DFT results

At the r2SCAN level, orthorhombic CuNiS2 in Pmn2_1 shows a nearest neighbours (Cu–S) of 2.23 Å and a nearest neighbours (Ni–S) of 2.23 Å.
At the r2SCAN level, tetragonal Mo4Cr in I4/m shows a nearest neighbours (Mo–Mo) of 2.67 Å and a nearest neighbours (Mo–Cr) of 2.69 Å.
At the r2SCAN+rVV10 level, C6H15Cl2N in P-1 shows a nearest neighbours (H–N) of 1.06 Å, a nearest neighbours (C–H) of 1.09 Å, a nearest neighbours (C–Cl) of 1.80 Å and a nearest neighbours (H–Cl) of 2.01 Å.
At the r2SCAN level, Ti2RhPd9 in P4/mmm shows a nearest neighbours (Ti–Pd) of 2.68 Å, a nearest neighbours (Pd–Pd) of 2.73 Å and a nearest neighbours (Rh–Pd) of 2.76 Å.
According to r2SCAN+rVV10, CdSb2F12 in P-1 has a nearest neighbours (Sb–F) of 1.85 Å and a nearest neighbours (Cd–F) of 2.22 Å.
At the r2SCAN level, orthorhombic MnSiON in Pca2_1 shows a nearest neighbours (Si–O) of 1.68 Å, a nearest neighbours (Si–N) of 1.76 Å and a nearest neighbours (Mn–N) of 2.04 Å.
According to r2SCAN, orthorhombic ZnGaAl in Amm2 has a nearest neighbours (Zn–Ga) of 2.62 Å and a nearest neighbours (Zn–Al) of 2.72 Å.
At the r2SCAN level, monoclinic SrIrF6·2H2O in P2_1/c shows a nearest neighbours (O–H) of 0.97 Å, a nearest neighbours (H–F) of 1.73 Å, a nearest neighbours (Ir–F) of 1.91 Å and a nearest neighbours (Sr–F) of 2.44 Å.
According to r2SCAN, theta-TaN in P-6m2 has a nearest neighbours (Ta–N) of 2.23 Å.
According to r2SCAN+rVV10, trigonal RbHoSnI6 in P312 has a nearest neighbours (Ho–I) of 3.01 Å, a nearest neighbours (Sn–I) of 3.16 Å and a nearest neighbours (Rb–I) of 3.58 Å.
At the r2SCAN+rVV10 level, tetragonal Rb2US2Br2 in I4/mmm shows a nearest neighbours (U–S) of 2.63 Å, a nearest neighbours (U–Br) of 2.91 Å and a nearest neighbours (Rb–Br) of 3.41 Å.
According to r2SCAN, orthorhombic KNa2PtO2 in Pnnm has a nearest neighbours (Pt–O) of 1.94 Å, a nearest neighbours (Na–O) of 2.24 Å and a nearest neighbours (K–O) of 2.85 Å.
At the r2SCAN+U+rVV10 level, monoclinic YCrF6 in C2/m shows a nearest neighbours (Cr–F) of 1.89 Å and a nearest neighbours (Y–F) of 2.15 Å.
At the r2SCAN+U level, monoclinic LiNp2F8 in C2/m shows a nearest neighbours (Li–F) of 1.97 Å and a nearest neighbours (Np–F) of 2.30 Å.
At the r2SCAN+rVV10 level, monoclinic Pt2IrS6 in C2/m shows a nearest neighbours (Ir–S) of 2.36 Å and a nearest neighbours (Pt–S) of 2.38 Å.
According to r2SCAN, monoclinic Hf3Ag2In2 in C2/m has a nearest neighbours (Ag–Ag) of 2.85 Å, a nearest neighbours (Ag–In) of 2.88 Å and a nearest neighbours (Hf–Ag) of 2.93 Å.
At the r2SCAN+rVV10 level, orthorhombic InBi in Cmce shows a nearest neighbours (In–In) of 3.16 Å and a nearest neighbours (In–Bi) of 3.28 Å.
At the r2SCAN level, rhombohedral Y2H4S in R-3m shows a nearest neighbours (Y–H) of 2.16 Å and a nearest neighbours (Y–S) of 2.85 Å.
According to r2SCAN+rVV10, rhombohedral As10Te3 in R-3m has a nearest neighbours (As–As) of 2.55 Å and a nearest neighbours (As–Te) of 2.77 Å.
At the r2SCAN level, orthorhombic Y2PdAu8 in Immm shows a nearest neighbours (Pd–Au) of 2.61 Å, a nearest neighbours (Au–Au) of 2.76 Å and a nearest neighbours (Y–Au) of 2.94 Å.
According to r2SCAN, orthorhombic Sc2(TeO3)3 in Pnma has a nearest neighbours (Te–O) of 1.90 Å and a nearest neighbours (Sc–O) of 2.09 Å.
At the r2SCAN level, monoclinic Sr3(PO4)2 in P2_1/c shows a nearest neighbours (P–O) of 1.53 Å and a nearest neighbours (Sr–O) of 2.42 Å.
According to r2SCAN, cubic HfNi5 in F-43m has a nearest neighbours (Ni–Ni) of 2.31 Å and a nearest neighbours (Hf–Ni) of 2.75 Å.
At the r2SCAN level, face-centered cubic Pa shows a nearest neighbours (Pa–Pa) of 3.29 Å.
At the r2SCAN+rVV10 level, triclinic C18H24N2O4 in P-1 shows a nearest neighbours (H–O) of 1.03 Å, a nearest neighbours (C–H) of 1.08 Å, a nearest neighbours (C–O) of 1.22 Å, a nearest neighbours (C–N) of 1.34 Å and a nearest neighbours (C–C) of 1.38 Å.
At the r2SCAN level, ScS in P63/mmc shows a nearest neighbours (Sc–S) of 2.62 Å.
At the r2SCAN level, tetragonal NaAgCu2F8 in I-4 shows a nearest neighbours (Cu–F) of 1.76 Å, a nearest neighbours (Ag–F) of 2.25 Å and a nearest neighbours (Na–F) of 2.32 Å.
According to r2SCAN, Fe3PdAs8 in P2/m has a nearest neighbours (Fe–As) of 2.32 Å and a nearest neighbours (Pd–As) of 2.51 Å.
At the r2SCAN level, hexagonal ordered HfSb0.25As0.25P0.5 in P-6m2 shows a nearest neighbours (Hf–P) of 2.56 Å, a nearest neighbours (Hf–As) of 2.77 Å and a nearest neighbours (Hf–Sb) of 2.92 Å.
According to r2SCAN, monoclinic Pd2O3 in C2/m has a nearest neighbours (Pd–O) of 1.95 Å.
According to r2SCAN, hexagonal GdRh3B2 in P6/mmm has a nearest neighbours (Rh–B) of 2.19 Å and a nearest neighbours (Gd–Gd) of 3.05 Å.
According to r2SCAN, TaPt5Zn4 in P4/mmm has a nearest neighbours (Pt–Zn) of 2.65 Å and a nearest neighbours (Ta–Pt) of 2.80 Å.